Simulation summary

crystal & symmetry & case & theory & remark & result \\
\hline
cubic perovskite rubidium lead trichloride & Pm3̄m, #221 & free carriers (electrons) & r2SCAN with spin–orbit coupling & - & Seebeck coefficient (1e+18 cm⁻³ doping, 900 K) -440 μV/K; Seebeck coefficient (1e+19 cm⁻³ doping, 900 K) -250 μV/K; Seebeck coefficient (1e+20 cm⁻³ doping, 900 K) -106 μV/K \\
Ga₃N₅Sr₃ & P1̄, #2 & free holes & r2SCAN with spin–orbit coupling & - & Seebeck coefficient (1e+18 cm⁻³ doping, 900 K) 755 μV/K; Seebeck coefficient (1e+19 cm⁻³ doping, 900 K) 557 μV/K; Seebeck coefficient (1e+20 cm⁻³ doping, 900 K) 360 μV/K; Seebeck coefficient (1e+21 cm⁻³ doping, 900 K) 172 μV/K \\
In₂Ge₂O₇ (indium germanate) & Fd3̄m, #227 & free holes & HSE06 with spin–orbit coupling & - & Seebeck coefficient (1e+18 cm⁻³ doping, 900 K) 868 μV/K; Seebeck coefficient (1e+19 cm⁻³ doping, 900 K) 669 μV/K; Seebeck coefficient (1e+20 cm⁻³ doping, 900 K) 471 μV/K; Seebeck coefficient (1e+21 cm⁻³ doping, 900 K) 270 μV/K \\
La₂Be₂O₅ (lanthanum beryllate) & C2/c, #15 & free holes & HSE06 with spin–orbit coupling & - & Seebeck coefficient (1e+18 cm⁻³ doping, 900 K) 771 μV/K; Seebeck coefficient (1e+19 cm⁻³ doping, 900 K) 573 μV/K; Seebeck coefficient (1e+20 cm⁻³ doping, 900 K) 376 μV/K; Seebeck coefficient (1e+21 cm⁻³ doping, 900 K) 188 μV/K \\
N₂SiSr & P2₁/c, #14 & free holes & HSE06 with spin–orbit coupling & - & Seebeck coefficient (1e+18 cm⁻³ doping, 900 K) 741 μV/K; Seebeck coefficient (1e+19 cm⁻³ doping, 900 K) 543 μV/K; Seebeck coefficient (1e+20 cm⁻³ doping, 900 K) 347 μV/K; Seebeck coefficient (1e+21 cm⁻³ doping, 900 K) 166 μV/K \\
LiBF4 & P3121 & holes & r2SCAN with spin–orbit coupling & The holes are so heavy that they may hop rather than move in bands, which the calculation assumes & Seebeck coefficient (1e+18 cm⁻³ doping, 900 K) 971 μV/K; Seebeck coefficient (1e+19 cm⁻³ doping, 900 K) 773 μV/K; Seebeck coefficient (1e+20 cm⁻³ doping, 900 K) 574 μV/K; Seebeck coefficient (1e+21 cm⁻³ doping, 900 K) 376 μV/K \\
BBaBiO₄ & Pnma, #62 & free carriers (electrons) & HSE06 with spin–orbit coupling & - & Seebeck coefficient (1e+18 cm⁻³ doping, 900 K) -774 μV/K; Seebeck coefficient (1e+19 cm⁻³ doping, 900 K) -576 μV/K; Seebeck coefficient (1e+20 cm⁻³ doping, 900 K) -379 μV/K; Seebeck coefficient (1e+21 cm⁻³ doping, 900 K) -186 μV/K \\
hexagonal Na3Sb & P63/mmc & holes & HSE06 with spin–orbit coupling & - & Seebeck coefficient (1e+18 cm⁻³ doping, 900 K) 500 μV/K; Seebeck coefficient (1e+19 cm⁻³ doping, 900 K) 490 μV/K; Seebeck coefficient (1e+20 cm⁻³ doping, 900 K) 303 μV/K; Seebeck coefficient (1e+21 cm⁻³ doping, 900 K) 143 μV/K \\
AsCd₂Ge₂P₃ & C2, #5 & free carriers (electrons) & HSE06 with spin–orbit coupling & - & Seebeck coefficient (1e+18 cm⁻³ doping, 900 K) -387 μV/K; Seebeck coefficient (1e+19 cm⁻³ doping, 900 K) -222 μV/K; Seebeck coefficient (1e+20 cm⁻³ doping, 900 K) -171 μV/K \\
Ruddlesden-Popper Ba₄S₁₀Zr₃ & I4/mmm, #139 & free holes & HSE06 with spin–orbit coupling & - & Seebeck coefficient (1e+18 cm⁻³ doping, 900 K) 657 μV/K; Seebeck coefficient (1e+19 cm⁻³ doping, 900 K) 566 μV/K; Seebeck coefficient (1e+20 cm⁻³ doping, 900 K) 369 μV/K; Seebeck coefficient (1e+21 cm⁻³ doping, 900 K) 172 μV/K \\
FO₄PSn & Pnma, #62 & free carriers (electrons) & r2SCAN with spin–orbit coupling & - & Seebeck coefficient (1e+18 cm⁻³ doping, 900 K) -546 μV/K; Seebeck coefficient (1e+19 cm⁻³ doping, 900 K) -349 μV/K; Seebeck coefficient (1e+20 cm⁻³ doping, 900 K) -166 μV/K \\
CdHgTe₂ & P4̄m2, #115 & free carriers (electrons) & r2SCAN with spin–orbit coupling & The undoped crystal's own electrons and holes change the coefficient by 10 μV/K or more up to 10¹⁸ per cm³ at 600 K and up to 10¹⁹ at 900 K, and the second set's often at heavier doping and lower temperature too. Those values hang on the gap, and on giving electrons and holes the same relaxation time. r2SCAN usually makes a gap too narrow. HSE06 gives these bands a gap of 0.45 eV & Seebeck coefficient (1e+18 cm⁻³ doping, 900 K) -89 μV/K; Seebeck coefficient (1e+19 cm⁻³ doping, 900 K) -106 μV/K \\
CaMgP₂O₇ (calcium magnesium pyrophosphate) & P1̄, #2 & free carriers (electrons) & r2SCAN with spin–orbit coupling & - & Seebeck coefficient (1e+18 cm⁻³ doping, 900 K) -548 μV/K; Seebeck coefficient (1e+19 cm⁻³ doping, 900 K) -351 μV/K; Seebeck coefficient (1e+20 cm⁻³ doping, 900 K) -167 μV/K \\
K2Li(NH2)3 & P42/m & holes & HSE06 with spin–orbit coupling & The holes are so heavy that they may hop rather than move in bands, which the calculation assumes & Seebeck coefficient (1e+18 cm⁻³ doping, 900 K) 851 μV/K; Seebeck coefficient (1e+19 cm⁻³ doping, 900 K) 653 μV/K; Seebeck coefficient (1e+20 cm⁻³ doping, 900 K) 454 μV/K; Seebeck coefficient (1e+21 cm⁻³ doping, 900 K) 255 μV/K \\
NdO₂Rb & R3̄m, #166 & free holes & HSE & - & Seebeck coefficient (1e+18 cm⁻³ doping, 900 K) 926 μV/K; Seebeck coefficient (1e+19 cm⁻³ doping, 900 K) 728 μV/K; Seebeck coefficient (1e+20 cm⁻³ doping, 900 K) 530 μV/K; Seebeck coefficient (1e+21 cm⁻³ doping, 900 K) 332 μV/K \\
Se₂SrTe & Pm, #6 & free holes & r2SCAN with spin–orbit coupling & The undoped crystal's own electrons and holes change the coefficient by 10 μV/K or more up to 10¹⁸ per cm³ at 600 K and up to 10¹⁹ at 900 K, and the second set's often at heavier doping and lower temperature too. Those values, of which some even have their sign reversed, hang on the gap, and on giving electrons and holes the same relaxation time. r2SCAN usually makes a gap too narrow. HSE06 gives these bands a gap of 0.78 eV & Seebeck coefficient (1e+18 cm⁻³ doping, 900 K) -102 μV/K; Seebeck coefficient (1e+19 cm⁻³ doping, 900 K) 267 μV/K; Seebeck coefficient (1e+20 cm⁻³ doping, 900 K) 253 μV/K; Seebeck coefficient (1e+21 cm⁻³ doping, 900 K) 106 μV/K \\
MgRuSn4 & I4/mcm & electrons & HSE06 with spin–orbit coupling & - & Seebeck coefficient (1e+18 cm⁻³ doping, 900 K) 1 μV/K; Seebeck coefficient (1e+19 cm⁻³ doping, 900 K) 1 μV/K; Seebeck coefficient (1e+20 cm⁻³ doping, 900 K) -1 μV/K; Seebeck coefficient (1e+21 cm⁻³ doping, 900 K) -16 μV/K \\
CdGeSr & Pnma, #62 & free carriers (electrons) & HSE06 with spin–orbit coupling & - & Seebeck coefficient (1e+18 cm⁻³ doping, 900 K) -42 μV/K; Seebeck coefficient (1e+19 cm⁻³ doping, 900 K) -45 μV/K; Seebeck coefficient (1e+20 cm⁻³ doping, 900 K) -67 μV/K; Seebeck coefficient (1e+21 cm⁻³ doping, 900 K) -91 μV/K \\
B2 TiOs & Pm-3m & holes & HSE06 with spin–orbit coupling & - & Seebeck coefficient (1e+18 cm⁻³ doping, 900 K) 1 μV/K; Seebeck coefficient (1e+19 cm⁻³ doping, 900 K) 1 μV/K; Seebeck coefficient (1e+20 cm⁻³ doping, 900 K) 1 μV/K; Seebeck coefficient (1e+21 cm⁻³ doping, 900 K) 9 μV/K \\
Ba₂F₆Sr & Immm, #71 & free carriers (electrons) & HSE06 with spin–orbit coupling & - & Seebeck coefficient (1e+18 cm⁻³ doping, 900 K) -551 μV/K; Seebeck coefficient (1e+19 cm⁻³ doping, 900 K) -354 μV/K; Seebeck coefficient (1e+20 cm⁻³ doping, 900 K) -171 μV/K \\
PRuSb & Pmn2₁, #31 & free carriers (electrons) & HSE06 with spin–orbit coupling & - & Seebeck coefficient (1e+18 cm⁻³ doping, 900 K) -76 μV/K; Seebeck coefficient (1e+19 cm⁻³ doping, 900 K) -368 μV/K; Seebeck coefficient (1e+20 cm⁻³ doping, 900 K) -272 μV/K; Seebeck coefficient (1e+21 cm⁻³ doping, 900 K) -116 μV/K \\
AuBiK₂ & Cmcm, #63 & free holes & HSE06 with spin–orbit coupling & - & Seebeck coefficient (1e+18 cm⁻³ doping, 900 K) 726 μV/K; Seebeck coefficient (1e+19 cm⁻³ doping, 900 K) 543 μV/K; Seebeck coefficient (1e+20 cm⁻³ doping, 900 K) 346 μV/K; Seebeck coefficient (1e+21 cm⁻³ doping, 900 K) 158 μV/K \\
tolovkite (IrSSb) & - & free carriers (electrons) & r2SCAN with spin–orbit coupling & - & Seebeck coefficient (1e+18 cm⁻³ doping, 900 K) -820 μV/K; Seebeck coefficient (1e+19 cm⁻³ doping, 900 K) -625 μV/K; Seebeck coefficient (1e+20 cm⁻³ doping, 900 K) -427 μV/K; Seebeck coefficient (1e+21 cm⁻³ doping, 900 K) -232 μV/K \\
Ag₂SiF₆ (silver hexafluorosilicate) & C2/m, #12 & free carriers (electrons) & HSE06 with spin–orbit coupling & - & Seebeck coefficient (1e+18 cm⁻³ doping, 900 K) -562 μV/K; Seebeck coefficient (1e+19 cm⁻³ doping, 900 K) -365 μV/K; Seebeck coefficient (1e+20 cm⁻³ doping, 900 K) -179 μV/K \\
BaFGeIn & P4/nmm, #129 & free holes & r2SCAN with spin–orbit coupling & The undoped crystal's own electrons and holes change the coefficient by 10 μV/K or more up to 10²⁰ per cm³ at 300 K, up to 10²¹ at 600 K and up to 10²¹ at 900 K, and the second set's often at heavier doping and lower temperature too. Those values, of which some even have their sign reversed, hang on the overlap, and on giving electrons and holes the same relaxation time. r2SCAN can close a real gap. HSE06 gives these bands no gap & Seebeck coefficient (1e+18 cm⁻³ doping, 900 K) 14 μV/K; Seebeck coefficient (1e+19 cm⁻³ doping, 900 K) 14 μV/K; Seebeck coefficient (1e+20 cm⁻³ doping, 900 K) 16 μV/K; Seebeck coefficient (1e+21 cm⁻³ doping, 900 K) 23 μV/K \\
Mg₂SeTe & Cm, #8 & free holes & r2SCAN with spin–orbit coupling & - & Seebeck coefficient (1e+18 cm⁻³ doping, 900 K) 702 μV/K; Seebeck coefficient (1e+19 cm⁻³ doping, 900 K) 504 μV/K; Seebeck coefficient (1e+20 cm⁻³ doping, 900 K) 306 μV/K; Seebeck coefficient (1e+21 cm⁻³ doping, 900 K) 115 μV/K \\
BaO₂Sn & P2₁/c, #14 & free carriers (electrons) & HSE06 with spin–orbit coupling & - & Seebeck coefficient (1e+18 cm⁻³ doping, 900 K) -616 μV/K; Seebeck coefficient (1e+19 cm⁻³ doping, 900 K) -419 μV/K; Seebeck coefficient (1e+20 cm⁻³ doping, 900 K) -231 μV/K; Seebeck coefficient (1e+21 cm⁻³ doping, 900 K) -88 μV/K \\
cubic rubidium hexaiodostannate & - & free holes & r2SCAN with spin–orbit coupling & The undoped crystal's own electrons and holes change the coefficient by 10 μV/K or more up to 10¹⁹ per cm³ at 300 K, up to 10²⁰ at 600 K and up to 10²⁰ at 900 K, and the second set's often at heavier doping and lower temperature too. Those values, of which some even have their sign reversed, hang on the gap, and on giving electrons and holes the same relaxation time. r2SCAN usually makes a gap too narrow. HSE06 gives these bands a gap of 0.56 eV & Seebeck coefficient (1e+18 cm⁻³ doping, 900 K) -70 μV/K; Seebeck coefficient (1e+19 cm⁻³ doping, 900 K) -47 μV/K; Seebeck coefficient (1e+20 cm⁻³ doping, 900 K) 163 μV/K; Seebeck coefficient (1e+21 cm⁻³ doping, 900 K) 139 μV/K \\
Sr3InP3 & Pnma & electrons & r2SCAN with spin–orbit coupling & - & Seebeck coefficient (1e+18 cm⁻³ doping, 900 K) -579 μV/K; Seebeck coefficient (1e+19 cm⁻³ doping, 900 K) -387 μV/K; Seebeck coefficient (1e+20 cm⁻³ doping, 900 K) -198 μV/K; Seebeck coefficient (1e+21 cm⁻³ doping, 900 K) -47 μV/K \\
Sc₄Zr₃O₁₂ (scandium zirconate) & P1, #1 & free holes & r2SCAN with spin–orbit coupling & The holes are so heavy that they may hop rather than move in bands, which the calculation assumes & Seebeck coefficient (1e+18 cm⁻³ doping, 900 K) 816 μV/K; Seebeck coefficient (1e+19 cm⁻³ doping, 900 K) 617 μV/K; Seebeck coefficient (1e+20 cm⁻³ doping, 900 K) 419 μV/K; Seebeck coefficient (1e+21 cm⁻³ doping, 900 K) 221 μV/K \\
scheelite-type F₄SrZn & - & free holes & r2SCAN with spin–orbit coupling & The holes are so heavy that they may hop rather than move in bands, which the calculation assumes & Seebeck coefficient (1e+18 cm⁻³ doping, 900 K) 892 μV/K; Seebeck coefficient (1e+19 cm⁻³ doping, 900 K) 694 μV/K; Seebeck coefficient (1e+20 cm⁻³ doping, 900 K) 496 μV/K; Seebeck coefficient (1e+21 cm⁻³ doping, 900 K) 298 μV/K \\
half-Heusler IrNbSn & - & free holes & r2SCAN with spin–orbit coupling & The undoped crystal's own electrons and holes change the coefficient by 10 μV/K or more up to 10¹⁸ per cm³ at 600 K and up to 10¹⁹ at 900 K, and the second set's often at heavier doping and lower temperature too. Those values, of which some even have their sign reversed, hang on the gap, and on giving electrons and holes the same relaxation time. HSE06 gives these bands a gap of 1.24 eV & Seebeck coefficient (1e+18 cm⁻³ doping, 900 K) -22 μV/K; Seebeck coefficient (1e+19 cm⁻³ doping, 900 K) 559 μV/K; Seebeck coefficient (1e+20 cm⁻³ doping, 900 K) 427 μV/K; Seebeck coefficient (1e+21 cm⁻³ doping, 900 K) 239 μV/K \\